compound	space group	method	remark	heat of formation [eV/atom]
Na2Li2SeTe	P4mm	LDA	-	-1.1
InLiSeTe	No. 156	PBE	-	-0.6
SnZrS2Se2	No. 156	PBEsol	doubtful: it includes the strain energy of another functional's geometry	-0.9
InMo3Te3	No. 176	r2SCAN	-	-0.3
AlScGaInO6	No. 146	r2SCAN	doubtful: it includes the strain energy of another functional's geometry	-2.7
TaNb3Se8	P3m1	PBE+D3(BJ)	-	-0.9
PbBe2LiGe	No. 129	PET-OMAD-S (machine-learned potential)	-	0.2
Ga5Co2CrLa2	No. 72	PBE	-	-0.4
GaAlAs2	P3m1	r²SCAN+SOC	-	-0.5
HfTiN2	P-6m2	PBE	-	-1.6
LaCeH4	No. 166	PET-OMat-S (machine-learned potential)	-	-0.6
Ge5Si3	No. 156	PBE	-	0.0
TlScTi2S6	Pmm2	PBE	-	-1.2
Ga5YN6	No. 8	revPBE	doubtful: it includes the strain energy of another functional's geometry	-0.4
WTaRh3Al7	P312	PBE	-	-0.4
CuSrSb	No. 194	PBEsol	-	-0.7